Simulation summary

Calculations on a free-standing (111) film of 5 cation layers cut from non-polar orthorhombic (Pbcn) Hf0.5Zr0.5O2 (indexed on a 4.9 × 5.7 × 5.2 Å cell, Hf and Zr in alternate planes, at +3% biaxial strain, bare) with one-shot HSE06 on r2SCAN+rVV10 orbitals and geometries (remark: this method missed its lab check; it may have no barrier to the lower form; only metastable; the k-mesh can miss a band edge) yield an ionization energy from the bulk VBM at the positive polar surface of 8.16 eV and an IE from the bulk valence band edge (P⁻ face) of 8.25 eV.

Calculations on BHCl2 adsorbed on the Co(0001) surface with detailed balance with unit sticking on r2SCAN+rVV10//rev-vdW-DF2 (remark: the same calculation in rev-vdW-DF2 missed its lab check on binding energies) yield a lg(k_des/s⁻¹) at T = 200 °C of -2.9, a lg(k_des/s⁻¹) at T = 300 °C of 0.5 and a lg(k_des/s⁻¹) at T = 400 °C of 2.9.

With CCSD(T)//ωB97X-D3(BJ), we obtain for the vapor-phase conversion of AlF3 to Al(CH3CH(CH3)O)F2 by protonolysis with CH3CH(CH3)OH (byproduct HF) a heat of reaction ΔH at 298 K of 40.6 kJ mol⁻¹.

With HSE06-D3(BJ)//r2SCAN+rVV10, we obtain for the etch step (*O)3SiH + HCl(g) → (*O)3SiCl + H2(g) (HCl replacing H) on low-cristobalite SiO2(101) carrying 4.9 single silanol (≡Si–OH) sites per nm² (periodic slab with a lateral area of 1.63 nm²) a computed initial thin-slab band gap including surface states of 7.73 eV, a slab HOMO energy vs. vacuum before the reaction step of -9.00 eV, a slab LUMO energy vs. vacuum before the reaction step of -1.27 eV, a computed band gap of the thin slab at the transition state, including surface states of 6.35 eV, a computed thin-slab band gap including surface states after the reaction step and removal of any gaseous product of 7.63 eV and a highest occupied eigenvalue of the reacted slab, referenced to the vacuum level, with no gas-phase products present of -9.05 eV.

With LAK, we obtain for cubic TlLu3C (No. 221) (structure optimized with r2SCAN) (remark: its Fermi surface is small, so slight doping could change this greatly) a specific Sharvin conductance, (001) plane of 0.0445 ×10¹⁵ S/m², a specific Sharvin conductance, (110) plane of 0.0406 ×10¹⁵ S/m² and a specific Sharvin conductance, (111) plane of 0.0415 ×10¹⁵ S/m².

With rev-vdW-DF2, we obtain for the reaction RhCl(PF3)2* → Rh(PF3)2* + Cl* on Rh(111) precovered with 6.4 CH3 per nm² (1.57 nm² cell) (remark: the saddle has no imaginary mode on a rigid slab) a Rh-Cl bond length in the transition state (breaking bond) of 2.86 Å, a transition-state net Bader charge of the adsorbate of -0.51 e and a ΔE_ZPE‡ for the forward reaction of -0.01 eV.

Calculations on a substitutional Rh impurity at the Ga site (Rh_Ga) in beta-gallium oxide (No. 12) (most stable configuration of each charge state) with r2SCAN (remark: not checked against measurements) yield a (+/0) defect level above the top of the valence band of 0.98 eV, a pressure coefficient of ε(+1/0) − EV of 6 meV/GPa and a d[EC − ε(+1/0)]/dP of 39 meV/GPa.

With CCSD(T)//ωB97X-D3(BJ), we obtain for the gas-phase dissociative ionization e⁻ + SbH2(OEt) → SbH2 + OEt⁺ (rearranged) + 2 e⁻ (remark: not checked against measurements) a thermodynamic energy threshold E_thr at 0 K of 9.12 eV.

Calculations on HfCl4 adsorbed on a full inhibitor layer of acetylacetone (enol) (bound by Hacac + OH* → C5H7O2* + H2O; 4.1 per nm²), less one molecule per cell, on native oxide of molybdenum, modeled as amorphous MoO3 with 4.1 OH per nm² (lateral cell area: 1.46 nm²) with optB88-vdW//r2SCAN+rVV10 (remark: not checked against measurements; a better pose may have been missed; one patch of a glass that a learned potential made; the inhibitor has turned some surface atoms into loose molecules, and may etch; the reference layer relaxed to a lower form) yield a molecular ΔE_ads (negative for binding) of -1.09 eV.

With transition-state theory on r2SCAN+rVV10, we obtain for the reaction Ru(EtCp)2 → C14H17Ru* + H* (by C-H scission, and then H2O leaves to the gas, taking the surface's OH with it; Ru(EtCp)2 = bis(ethylcyclopentadienyl)ruthenium) on Co native oxide surface model: wurtzite CoO(0001), 5.7 OH/nm², all bridging (1.40 nm² supercell, gas pressure 10 Pa) (remark: not checked against measurements; other bonds change too) an EA (Arrhenius) for volatile product desorption at 250 °C of 1.29 eV, a base-10 logarithm of the Arrhenius A factor for release of the gaseous product from the surface, in s⁻¹, at 250 °C of 17.4 and a log10 of the rate coefficient for desorption of the gaseous product in s⁻¹ at 250 °C of 5.0.

Calculations on an ordered monolayer of the sulfonic acid C8H18O3S (R-SO3H → RSO3* + ½ H2, R = octyl) on adsorbate-free Mo(110) surface (2-molecule cell, 4.09 molecules/nm²) with BEEF-vdW on rev-vdW-DF2 geometries (remark: this kind of calculation missed its lab check; such changes were mostly too negative) yield an overlayer-induced change in work function ΔW of -2.75 eV.

With vdW-DF2, we obtain for SiMe3(OMe) adsorbed on bare NiSi(010), in the setting Pnma, whose b is the shortest axis (associative (non-dissociative) adsorption at 0.89 nm⁻²) (remark: not checked against measurements; the thin slab distorts; the surface is metastable, as it has a lower form) an adsorption energy (negative if bound) of -0.47 eV.

With scalar-relativistic r2SCAN, we obtain for an isolated pair of neutral Mg and Tc atoms (lowest electronic state found) a highest occupied one-electron energy level at an internuclear separation of 0.5 Å of -4.54 eV, a highest occupied one-electron energy level at an internuclear separation of 0.6 Å of -3.99 eV, a highest occupied one-electron energy level at an internuclear separation of 0.7 Å of -4.56 eV, a highest occupied one-electron energy level at an internuclear separation of 0.8 Å of -3.89 eV, a highest occupied one-electron energy level at an internuclear separation of 0.9 Å of -3.07 eV and a highest occupied one-electron energy level at an internuclear separation of 1 Å of -3.63 eV.

Calculations on zinc blende AlN with Mg on 16.7% of the cation sites and V on 8.33% of the cation sites (stress-free, one quasi-random Al36Mg8V4N48 cell) with LDA (remark: not checked against measurements; a structure has almost no gap, so the k-mesh may be too coarse) yield an energy relative to the wurtzite phase of 102.2 meV per formula unit.

With r2SCAN, we obtain for a free-standing 3.1 nm thick (111) film of Cu (Fm-3m) (15 atomic layers, with 9 H atoms/nm² adsorbed in an ordered layer on the top face, 300 K, current along [1-21]) (remark: not checked against measurements) a Sharvin conductance per width GSh/W at a Fermi-level offset of -0.2 eV of 36.9 G₀/nm, a Sharvin conductance per width GSh/W at a Fermi-level offset of -0.1 eV of 36.2 G₀/nm, a Sharvin conductance per width GSh/W at a Fermi-level offset of +0.1 eV of 34.8 G₀/nm and a Sharvin conductance per width GSh/W at a Fermi-level offset of +0.2 eV of 34.1 G₀/nm.

With r2SCAN ΔSCF on r2SCAN+rVV10 geometries, we obtain for a surface O atom (bonded to Ir, and to Si of the adsorbate; 0.8 Å above the adsorbate-free surface's top heavy atom) beside reacted Si(OEt)4 (split into C6H15O3Si (on Ir and O) and C2H5O (on Ir)) on Ir(111) slab with a p(2×2) array of O adatoms in threefold fcc positions (¼ monolayer) (coverage = 0.98/nm2) (remark: its lab check passed, but had no case like this; other products may be lower) a BE(O 1s) relative to the Fermi edge with single-line experimental calibration of 529.44 eV.

With rev-vdW-DF2, we obtain for bilayer InSe (parallel, AbbA BccB → AbbA CaaC sliding) (biaxially strained by +4%, stacking written from the bottom layer up, anion sites capitalized) (remark: the same calculation in r2SCAN+rVV10 missed its lab check; sensitive to the choice of valence shells) a shear soliton width (Frenkel-Kontorova model) of 2.92 nm.

Calculations on Si dangling bond back-bonded to two Si and one O near the HfO2/Si(001) interface (0.6 Å into the Si from interface 2, the lower (001) face of Si against HfO2, total charge 0, reaction: Si-H → H in one of that atom's back bonds) with HSE06 + transition-state theory with a kT/h prefactor (remark: one path at one site in one model; this method missed its lab check) yield a log10 kf (kf in s⁻¹, ZPE-corrected) at 125 °C of -12.8 and a log10 kf (kf in s⁻¹, ZPE-corrected) at 400 °C of -2.0.

Calculations on Hf-alloyed BaTiO3 perovskite with 7 Hf on the Ti sublattice per 8 formula units (one quasi-random cell, stress-free, space group Pm-3m) with HSE06 on r2SCAN+rVV10 geometries (remark: not checked against measurements) yield a computed band gap of 4.42 eV.

Calculations on a substitutional Re impurity at the Ga site (Re_Ga) in monoclinic InGaZnO4 (IGZO) (No. 10) (ordered cations, spin moment of 2 μB in the +2 charge state and 3 μB in the +1 charge state) with HISS (remark: from an extrapolated curve; such values missed their lab check) yield a Franck–Condon energy EFC in final charge state +1, from the ground-state geometry of initial charge state +2 of 1.52 eV and a SHR in charge state +1, from the geometry of charge state +2 of 47.

Calculations on the reaction Rh(acac)3* → Rh(acac)2* + acac* on Si-terminated MnP-type RhSi(011) (axes b < a < c) (acac: acetylacetonate) with harmonic transition-state theory on RPBE//rev-vdW-DF2 (remark: the path may rise further; only an estimate, as no saddle converged) yield a log10 of the reverse rate coefficient in s⁻¹ per surface site at 300 °C, for unit coverages of the reacting species of -12.7 and a log10 of the reactive sticking probability at 300 °C of -17.9.

Calculations on orthorhombic InAuCa (No. 62) (after r2SCAN structural relaxation, unit cell with b < a < c) with HSE06 yield a specific Sharvin conductance, (111) plane of 0.366 ×10¹⁵ S/m².

With transition-state theory on RPBE//r2SCAN+rVV10, we obtain for the reaction GeH4(g) → GeH3* + H* (dissociative adsorption; GeH3 goes to the C atom and H to the Si atom) at an atom of a step's edge and the lower terrace's nearest (bare C and bare Si) on otherwise hydrogen-covered (0001) face of 4H-SiC with bilayer steps (2.62 nm² slab cell) (remark: r2SCAN+rVV10 missed its lab check on barriers; a barrierless path may exist; a lower path may exist) a base-10 logarithm of the per-site rate (s⁻¹, per free site) of barrier crossing from the gas at 1 Torr and 1100 °C of 1.9, a base-10 logarithm of the per-site rate (s⁻¹, per free site) of barrier crossing from the gas at 1 Torr and 1350 °C of 2.3 and a base-10 logarithm of the per-site rate (s⁻¹, per free site) of barrier crossing from the gas at 1 Torr and 1600 °C of 2.5.

Calculations on tetragonal CuNb4Si (No. 124) (structure optimized with r2SCAN) with HSE06 + Boltzmann transport with a constant mean free path (remark: the same calculation in r2SCAN missed its lab check; the mean Hall coefficient's sign depends on the scattering that is assumed; so anisotropic that a polycrystal's value can lie far from the mean) yield a single-band carrier concentration at 295 K from the absolute value of the mean RH of 13.7 ×10²² cm⁻³ and a Hall-effect mobility at 295 K per nm of carrier mean free path of 0.324 cm²/(V s).